Calculated properties

formula	symmetry	case	method	remark	substitution energy E_sub [eV]
SnGa5Ba5	P-6m2, #187	hafnium substitutional on barium (HfBa) (14-fold site), sublattice concentration 1/15	PET-OMAD-S (machine-learned potential)	-	1.7
Rh2CaGe2	I4/mmm, #139	zirconium substitutional on calcium (ZrCa), sublattice concentration 1/5	r2SCAN+SOC	doubtful: it includes the strain energy of another functional's geometry	1.0